Mn₃Sr₂As₂O₂(100) slab [I4/mmm, tetragonal], 5.8 Å thin film / DFT-PBEsol / mean nearest-neighbour distance: 2.265 angstrom / film thickness t from the outermost nuclear positions: 3.985 angstrom / shortest interatomic distance d_min: 1.949 angstrom
ZrBaF₆(110) slab [Cmme, orthorhombic], 9.5 Å thin film / hybrid DFT (HSE06) / mean nearest-neighbour distance: 2.131 angstrom / film thickness t from the outermost nuclear positions: 8.747 angstrom / shortest interatomic distance d_min: 2.005 angstrom
Rh₂Ca₂Sb(100) slab [C2/c, monoclinic], 9.6 Å thin film / DFT-PBEsol / mean nearest-neighbour distance: 2.704 angstrom / film thickness t from the outermost nuclear positions: 7.693 angstrom / shortest interatomic distance d_min: 2.544 angstrom
BiIn₂Ni₂(112̄0) slab [P3m1, trigonal], 4.4 Å thin film / DFT-PBEsol / mean nearest-neighbour distance: 2.533 angstrom / film thickness t from the outermost nuclear positions: 3.552 angstrom / shortest interatomic distance d_min: 2.356 angstrom
ordered In₀.₈Ga₀.₂P₀.₆As₀.₄(100) slab [Imm2, orthorhombic], 4.1 Å thin film / DFT (r2SCAN) / mean nearest-neighbour distance: 2.443 angstrom / film thickness t from the outermost nuclear positions: 2.929 angstrom / shortest interatomic distance d_min: 2.285 angstrom
CuP₄(010) slab [P2₁/c, monoclinic], 4.8 Å thin film / DFT (r2SCAN) / mean nearest-neighbour distance: 2.241 angstrom / film thickness t from the outermost nuclear positions: 3.985 angstrom / shortest interatomic distance d_min: 2.217 angstrom
InSc₂N₃(010) slab [Pmmn, orthorhombic], 9.1 Å thin film / hybrid DFT (HSE06) / mean nearest-neighbour distance: 2.214 angstrom / film thickness t from the outermost nuclear positions: 6.903 angstrom / shortest interatomic distance d_min: 2.164 angstrom
Ca2CuFeO3S [P4/nmm], (100) surface, 5.6 Å film / DFT-PBEsol / mean nearest-neighbour distance: 2.064 angstrom / film thickness t from the outermost nuclear positions: 4.353 angstrom / shortest interatomic distance d_min: 1.837 angstrom